Task: estimate the DD-PBE0 on HSE06 geometries result for Ca on Al's site next to Sc on Al's site in wurtzite AlN (P63mc) (charge 0, spin 1/2, about C1 symmetry, nucleus: N with 3 Al at 1.90 to 1.93 Å and 1 Ca at 2.23 Å, with the most spin).
Answer: isotropic ¹⁴N hyperfine coupling a 22.8 MHz, axial ¹⁴N hyperfine coupling b (A∥ = a + 2b) 35.6 MHz, quadrupole coupling eQVzz/h of ¹⁴N 5.10 MHz and net spin on the atom (in its Voronoi cell) 0.748 electrons

Q: What does DD-PBE0 on HSE06 geometries give for Vac_{N}–Mg_{B} in hexagonal boron nitride (at the measured lattice, charge -1, spin 1/2, about Cs symmetry, nucleus: N with 3 B at 1.44 to 1.45 Å, 3.28 Å from the atom with the most spin, mean of 2 alike)?
A: The isotropic ¹⁴N hyperfine coupling a is 1.66 MHz, the axial ¹⁴N hyperfine coupling b (A∥ = a + 2b) is 0.41 MHz, the quadrupole coupling eQVzz/h of ¹⁴N is -0.15 MHz and the net spin on the atom (in its Voronoi cell) is 0.009 electrons.

Q: What does HSE06 give for Fe_{Ga}–Ca_{Ga} in wurtzite gallium mononitride (charge 0, spin 2, about Cs symmetry, nucleus: N with 1 Fe at 1.82 Å, 2 Ga at 1.96 Å and 1 Ca at 2.28 Å, 1.82 Å from the atom with the most spin)?
A: The isotropic ¹⁴N hyperfine coupling a is 2.55 MHz, the axial ¹⁴N hyperfine coupling b (A∥ = a + 2b) is -4.29 MHz, the quadrupole coupling eQVzz/h of ¹⁴N is 2.67 MHz, the field-gradient asymmetry η is 0.68, the net spin on the atom (in its Voronoi cell) is -0.123 electrons and the net p spin on the atom (in its PAW sphere) is -0.100 electrons.

Q: What does r²SCAN on HSE06 geometries give for the point defect Rh_{Si} in beta-trisilicon tetranitride (charge 0, spin 1/2, about Cs symmetry, nucleus: N with 3 Si at 1.72 Å, 4.41 Å from the atom with the most spin) (remark: in a test radical the isotropic part was over 25% off the all-electron value)?
A: The isotropic ¹⁴N hyperfine coupling a is 4.65 MHz and the axial ¹⁴N hyperfine coupling b (A∥ = a + 2b) is 1.08 MHz.